[r2SCAN+rVV10] tetragonal Sn₃Ca₄Te₇(001) surface [I4/mmm]: surface energy = 0.34 J/m2
[DFT-r2SCAN] monoclinic GaZn₂CuTe₄(110) surface [Pc]: surface energy = 0.29 J/m2
[DFT-r2SCAN] rhombohedral GeSi(10-11) surface [R-3m]: surface energy = 1.31 J/m2
[DFT-r2SCAN] tetragonal In₂Cu₉Ca(211) surface [P4/mbm]: surface energy = 1.34 J/m2